one-shot HSE06 on r²SCAN+rVV10 orbitals and geometries gives a free-standing (011) film of 8 cation layers cut from polar orthorhombic (Pca21) HfO2 (polar axis c, at +1.5% biaxial strain, with 1 × (OH⁻ added on the positive face and H⁺ added on the negative face) per 38 Å² cell) (remark: not checked against measurements) a surface energy (mean of both faces, relative to the equally strained crystal and free H2O at 0 K) of 1.15 J/m^2, an energy relative to the bulk monoclinic (P21/c) phase without strain and free H2O at 0 K of 431.2 meV per cation, an energy of the equally strained parent crystal relative to the unstrained bulk monoclinic (P21/c) phase of 87.1 meV per cation and a H₂O uptake energy of the bare film, normalised to the number of charge pairs placed on its faces (negative if favourable) of -2.448 eV.
r²SCAN on r²SCAN+rVV10 geometries predicts that an unsupported (1̄11) nanosheet comprising 5 cationic layers of m-Hf₀.₅Zr₀.₅O₂ (P21/c) (Hf and Zr in alternate planes, with 2 × (O replaced by 2 F) on each face per 44 Å² cell) (remark: not checked against measurements) has a surface energy (mean of both faces, relative to the crystal and free HF and H2O at 0 K) of -0.32 J/m^2, an energy above the monoclinic bulk (space group P21/c), with HF and H₂O referenced to the free molecules at 0 K of -87.5 meV per cation, a total-energy change per oxygen atom of the bare film replaced by 2 F, with uptake of HF and release of H₂O (exothermic if negative) of -2.079 eV and a magnitude of the vacuum-level step across the film of 0.87 eV.
r²SCAN on r²SCAN+rVV10 geometries predicts that a free-standing (010) film of 6 cation layers cut from monoclinic (P21/c) ZrO2 (with 2 HF taken up on each face per 27 Å² cell) (remark: not checked against measurements) has a surface energy (mean of both faces, relative to the crystal and free HF at 0 K) of -0.93 J/m^2, an energy with respect to the bulk monoclinic (P21/c) phase and isolated HF at 0 K of -258.6 meV per cation and a total-energy change on adsorption per HF added to the pristine slab (negative if stabilizing) of -1.937 eV.